DFT results

Q: What does HSE06 hybrid DFT give for L12 Rh3Ta (crystal structure from r2SCAN)?
A: The mean Fermi velocity is 7.77 ×10⁵ m/s.

Q: What does r2SCAN meta-GGA give for VHfSi [P4/nmm] (crystal structure from r2SCAN)?
A: The mean Fermi velocity is 5.00 ×10⁵ m/s.